Computed values

gaseous YH2(NH2), name: amidodihydridoyttrium | PBE0-D3(BJ)//ωB97X-D3(BJ) (remark: not checked against measurements) | IE_v 8.78 eV | adiabatic ionization potential with rearrangement of the cation 6.74 eV | VEA 0.40 eV | electron affinity E(optimized neutral) − E(optimized anion) 0.65 eV | anion VDE 0.78 eV